Calculated properties

r2SCAN gives Li5Ca2Mg5C6P6 [P3m1, No. 156] a ρ of 2.06 g/cm3, a cohesive energy of 4.31 eV per atom and a Fermi-level density of states of 0.093 per eV per atom.
r2SCAN gives Cu4CdSn [P-6m2, No. 187] a ρ of 9.07 g/cm3, an energy relative to competing phases of 120 meV/atom, a cohesive energy of 3.20 eV per atom and a Fermi-level density of states of 0.16 per eV per atom.
r2SCAN+D4 gives PtSeS [R3m, No. 160] a ρ of 7.96 g/cm3 and an energy relative to competing phases of 20 meV/atom.
r2SCAN+U gives ZnNi4O5 [I4/m, No. 87] a ρ of 6.82 g/cm3 and an energy relative to competing phases of 23 meV/atom.
r2SCAN+rVV10 predicts that cesium magnesium triiodide (CsMgI3) [P6_3/mmc, No. 194] has a ρ of 4.46 g/cm3, an energy relative to competing phases of -17 meV/atom and a cohesive energy of 2.87 eV per atom.
r2SCAN predicts that monoclinic barium bismuth oxide [C2/m, No. 12] has a ρ of 7.90 g/cm3 and a cohesive energy of 4.56 eV per atom. As measured, BaBiO3 (orthorhombic) has a density of 7.88 g/cm³.
r2SCAN gives LiSiAsO5 [P321] a ρ of 3.69 g/cm3, an energy relative to competing phases of 127 meV/atom and a cohesive energy of 4.99 eV per atom.
r2SCAN predicts that Cs4AgBr2Cl [P4/mmm] has a ρ of 3.55 g/cm3 and an energy relative to competing phases of 60 meV/atom.
r2SCAN predicts that LiSc2InS4 [R-3m, No. 166] has a ρ of 3.48 g/cm3, an energy relative to competing phases of 26 meV/atom and a cohesive energy of 4.74 eV per atom.
r2SCAN predicts that Hf4Ni3CuSn4 [P-43m, No. 215] has a ρ of 10.46 g/cm3, an energy relative to competing phases of 12 meV/atom, a cohesive energy of 5.27 eV per atom and a Fermi-level density of states of 0.26 per eV per atom.
PBEsol gives ScMnCo4Sn2 [I4_1/amd, No. 141] a ρ of 8.76 g/cm3 and a Fermi-level density of states of 0.40 per eV per atom.
r2SCAN+rVV10 gives AgCuAl2Te4 [I-4, No. 82] a ρ of 5.34 g/cm3, an energy relative to competing phases of 7 meV/atom and a cohesive energy of 3.49 eV per atom.